Compound & Space group & Theory & Shear elastic modulus [GPa] & E [GPa] & measured \\
\hline
Cl6 Mn1 Zr2 & P-3m1, no. 164 & r2SCAN+U+rVV10 & 20 & 50 & - \\
Au2 Ca1 O4 & I41/a, no. 88 & r2SCAN & 53.2 & 138 & - \\
Tb4Ti3O12 & P-1 & r2SCAN & 85 & 221 & - \\
As1 Mg1 N1 Th1 & R-3m, no. 166 & r2SCAN & 48 & 121 & - \\
Al1 Se1 & R3m, no. 160 & r2SCAN+rVV10 & 19 & 47 & - \\
Al1 In1 O3 & P63/mmc, no. 194 & r2SCAN+rVV10 & 99 & 257 & - \\
Ir1 Sb1 Th1 & Pnma, no. 62 & r2SCAN & 52 & 138 & - \\
As1 O6 Si1 Y1 & P312, no. 149 & r2SCAN & 102 & 261 & - \\
Be1 Hf1 Si1 & P63/mmc, no. 194 & r2SCAN & 127 & 298 & - \\
CaBi6S4 & P-3m1 & r2SCAN & 13 & 33 & - \\
O3-NaTiO2 & R-3m, no. 166 & r2SCAN & 85 & 209 & - \\
Ni5 Si3 & Amm2, no. 38 & r2SCAN & 68 & 181 & Ni5 Si3 (phase not stated): Young's modulus 176.58 GPa \\
Hf1 O12 S4 Zr7 & P2221, no. 17 & r2SCAN & 91 & 235 & - \\
Be2 Co1 Cu1 O4 & R3m, no. 160 & r2SCAN+U & 102 & 264 & - \\
CrVO4 & C2/m & r2SCAN+U & 74 & 193 & - \\
Al2 Ge1 O13 Si1 Sn1 Ti2 & P3, no. 143 & r2SCAN & 83 & 215 & - \\
Hf3Ni3Bi3Sb & R3c & r2SCAN+rVV10 & 64 & 163 & - \\
Au3 Lu3 Sb4 & I-43d, no. 220 & r2SCAN & 41 & 108 & - \\
MgGe2Sb2Se2 & R-3m & r2SCAN+rVV10 & 21 & 52 & - \\
Te8 Tl4 Zr3 & P4132, no. 213 & r2SCAN+rVV10 & 17 & 42 & - \\
GaGeP & P3m1 & r2SCAN & 57 & 138 & - \\
Ga1 Ge1 La1 O5 & Pbam, no. 55 & r2SCAN & 79 & 206 & - \\
Sb1 Se1 Te1 & C2/m, no. 12 & r2SCAN+D4 & 13 & 32 & - \\
Ge1 Sc1 Se3 & P-31m, no. 162 & r2SCAN+rVV10 & 19 & 48 & - \\
B1 Ni3 & R-3c, no. 167 & PBEsol & 57 & 157 & - \\
B2 Cs1 O6 Ta1 & Pmn21, no. 31 & r2SCAN+rVV10 & 29 & 76 & - \\
NbO2 & C2/m & r2SCAN & 60 & 161 & NbO2 (tetragonal, I41/a): shear modulus 97.7 GPa (298 K, Hill average from single-crystal constants, ultrasonic pulse) \\
Al4 Zn1 & I4/m, no. 87 & r2SCAN & 34 & 89 & - \\
Al1 N2 O4 Si2 Y1 & C2/c, no. 15 & r2SCAN & 115 & 286 & - \\
Ge31 Si1 & R-3m, no. 166 & r2SCAN & 56 & 133 & - \\
La2 O6 Si1 Zn1 & P-1, no. 2 & PBEsol & 32 & 84 & - \\
Sm3Si6N11 & P4bm & r2SCAN & 107 & 262 & - \\